Calculated properties

| Compound | Symmetry | Case | Method | Result |
|---|---|---|---|---|
| Cd2Hg2SSe3 | Pm | Te substituting for S, 1 in 4 | HSEsol | theoretical maximum bandgap in the neighbourhood of the Fermi energy 0.582 eV; theoretical ε(lowest unoccupied) − ε(highest occupied) 0.582 eV |
| cubic Nb4SbSe8 (001) | #216 | 10.6 Å thick | DFT-PBEsol | surface energy per unit area 0.35 J/m² |